DFT results

SrMgPd<sub>2</sub>Ga (100) (space group I-4m2), 4.2 Å thick film / r2SCAN meta-GGA (remark: doubtful) / near-Fermi-level density of states (DOS, window half-width ≈ 0.2 eV): 0.442 states/eV per atom
Hf<sub>2</sub>Sn<sub>2</sub>S<sub>7</sub>Se (space group P3m1), neutral missing tin atom (next to 3 S and 3 Se), vs. pure elements, 36 atoms/cell / SevenNet-0 (machine-learned potential) (remark: doubtful: it includes the strain energy of another functional's geometry) / E<sub>f</sub>: 2.1 eV
brownmillerite Ca<sub>2</sub>Al<sub>2</sub>O<sub>5</sub>, palladium on the aluminum site (4-fold site), site fraction 1/8 / r2SCAN meta-GGA / total magnetic moment per cell: 1 μB / largest on-site spin moment: 0.498 μB
MnGa<sub>2</sub>S<sub>3</sub>Te (space group P1), zinc on the gallium site (site 1 of 2), site fraction 1/10 / SOGGA / calculated largest gap near E<sub>F</sub>: 0.641 eV / calculated energy gap between occupied and unoccupied states: 0.000 eV
Cd2Zn3O5 (space group Imm2), Ag substituting for Cd, 1 in 6 / r2SCAN meta-GGA / total magnetic moment per cell: 1 μB / largest on-site spin moment: 0.312 μB
MgZnSe<sub>2</sub> (space group Pmn2<sub>1</sub>), aluminum on the zinc site, x_Al = 12.5% / PBEsol+D3 / calculated largest gap near E<sub>F</sub>: 1.885 eV / calculated energy gap between occupied and unoccupied states: 0.000 eV
La<sub>2</sub>Pd<sub>2</sub>SiAs (space group P-6m2) / PET-OMAD-S (machine-learned potential) / arithmetic mean of the Voigt and Reuss shear moduli: 26.52 GPa / E<sub>VRH</sub>: 72.58 GPa / elastic constant C<sub>11</sub>: 153.4 GPa / elastic constant C<sub>12</sub>: 96.72 GPa / elastic constant C<sub>13</sub>: 72.79 GPa / elastic constant C<sub>33</sub>: 89.68 GPa
Fe<sub>3</sub>Al (space group P4/mmm) / GGA-PBEsol / near-Fermi-level density of states (DOS, window half-width ≈ 0.4 eV): 1.028 states/eV per atom / near-E<sub>F</sub> spin polarization: -17.24 % / largest on-site spin moment: 2.393 μB; vs experiment: Fe3Al (Fm-3m): ordered moment 1.46 μB (for Fe, Fe II site, average)
PdAg<sub>2</sub> (space group I4/mmm) / EAM (force field) / cell volume per atom: 16 Å³ per atom
Sc<sub>7</sub>NiCl<sub>12</sub> (space group R-3), zirconium on the scandium site (next to 6 Cl), site fraction 1/14 / r2SCAN meta-GGA / total magnetic moment per cell: 3 μB / largest on-site spin moment: 1.140 μB
HfNb<sub>2</sub>VC<sub>4</sub> (space group I4/mmm) / r2SCAN+D3(BJ)-ATM+SOC / near-Fermi-level density of states (DOS, window half-width ≈ 0.4 eV): 0.404 states/eV per atom
Sn<sub>3</sub>Sb<sub>2</sub>As (100) (space group I4/mmm), 8.5 Å thick film / GGA-PBEsol / work function φ: 4.8 eV
Ca<sub>2</sub>Cu<sub>4</sub>Zn<sub>3</sub>Al (space group P-4m2), neutral missing zinc atom (5-fold site), vs. pure elements, 30 atoms/cell / GGA-PBEsol (remark: doubtful) / E<sub>f</sub>: 1.0 eV
La<sub>3</sub>RhPt<sub>2</sub>Sn<sub>3</sub> (space group P31m), neutral interstitial platinum, vs. pure elements, 27 atoms/cell / HSE06 hybrid DFT (remark: doubtful: it includes the strain energy of another functional's geometry) / E<sub>f</sub>: 1.5 eV
Sr<sub>4</sub>CaZn (space group P4/mmm) / r2SCAN meta-GGA / K<sub>0</sub>: 16 GPa
wolframite-type MgWO4 (space group P2/c), Lu substituting for W, 1 in 8 / GGA-PBEsol / total magnetic moment per cell: 3 μB / largest on-site spin moment: 0.608 μB
PtSSe (space group C2/m), two-dimensional (2D) nanosheet, 1L nanosheet / r2SCAN+D3(BJ) / VBM depth below vacuum: 6.2 eV
Ba<sub>2</sub>As, (100)-oriented slab, roughly 10 Å in thickness, outermost Ba sites occupied by Sr / HSE06 hybrid DFT / work function φ: 2.0 eV
FeCo<sub>11</sub>Ni<sub>3</sub>Cu<sub>3</sub> (space group P3), dopants far apart / PET-OMat-S (machine-learned potential) / pair interaction energy E<sub>int</sub> (negative values indicate attraction): 0.027 eV
Sn<sub>2</sub>Ge<sub>4</sub>Te<sub>7</sub> (space group R-3m), silicon on the germanium site (site 2 of 2), site fraction 1/16 / rVV10 / near-Fermi-level density of states (DOS, window half-width ≈ 0.4 eV): 0.475 states/eV per atom
MgCd<sub>3</sub>Te<sub>4</sub> (space group P-43m) / HSE06 hybrid DFT / cell parameter a: 6.535 Å / theoretical density: 5.187 g/cm³ / mean NN distance: 2.814 Å / mean separation ⟨d⟩ between tellurium and its 4 closest neighbors: 2.830 Å
BaIn3Bi2 (space group C2/m) / HISS / near-Fermi-level density of states (DOS, window half-width ≈ 0.4 eV): 0.314 states/eV per atom
BaCoO<sub>2</sub> (10-10) (space group P3<sub>1</sub>21), 6.6 Å thick film / GAM / VBM depth below vacuum: 2.6 eV
Ba3Au4 (space group Immm) / GGA-PBEsol / ΔH<sub>f</sub>: -0.7 eV atom⁻¹